Cu2Al2S2TeSe (P1, No. 1) by r2SCAN → orientationally averaged effective hole mass (harmonic average) 0.490 m_0, maximum phonon frequency at Γ (simulation cell) 419.8 cm-1, ΔH_mix relative to CuAlSTe (Cc) and CuAlSSe (Cc) 9.143 meV/atom
CdGa2SiN4 (I-42m, No. 121), P = 10 GPa by HSE06 → cell volume per atom 11.0 Å³ per atom
In3Ga4P4As3 (R3m, No. 160) by HSE12s → cell volume per atom 23.7 Å³ per atom
GaAl2B2Sb5 (R3m, No. 160) by r2SCAN → cell volume per atom 24.7 Å³ per atom
ZrIrCuZn (I-4m2), on the lattice of ZrIrPtZn by HSE06 → calculated band gap Eg 0.00 eV
Li2YSbTe3Se (Pm, No. 6) by PET-OMAD-S (machine-learned potential) → formation energy -0.96 eV/atom
Ga3AlPAs3 (Amm2) by HISS → calculated band gap Eg 2.23 eV
HfRhNiCu (Pmmm, No. 47), under biaxial strain of -0.8% in the (001) plane by PBEsol (remark: without LO-TO splitting) → highest optical phonon frequency at Γ 243 cm-1
Fe2AgAl3 (P4/mmm, No. 123) by HSE06 → calculated band gap Eg 0.00 eV
Ti4SbN2S (P-6m2) by HSE12s → near-Fermi-level density of states (DOS, window half-width ≈ 0.2 eV) 0.352 states/eV per atom
TiGeN2O (Cc, No. 9) by PBEsol → ε(0) 9.3
scheelite-type BaMoO4 (I4_1/a, No. 88) by PBEsol → average ε∞ 3.667, orientationally averaged refractive index in the long-wavelength limit 1.915, optical anisotropy Δn (ne − no) -0.005
NaTlCdS2 (C2/m, No. 12) by HLE16 → average electron effective mass 0.38 m_0
Fr4ZnSb2 (R-3m, No. 166) by r2SCAN+D3(BJ) → calculated band gap Eg 0.85 eV
SrPbCu2Sb2 (P-3m1, No. 164) by PET-OMat-S (machine-learned potential) → G_VRH 26.91 GPa, isotropic Young's modulus in the Voigt–Reuss–Hill (VRH) scheme 68.31 GPa, C11 102.2 GPa, C12 42.05 GPa, C13 29.75 GPa, C33 58.68 GPa
Al5P3AsSb (R3m, No. 160), fixed Ga5P3AsSb cell by TM (remark: doubtful: the gap is so narrow that the bands may be crossed or inverted) → calculated minimum direct energy gap 0.978 eV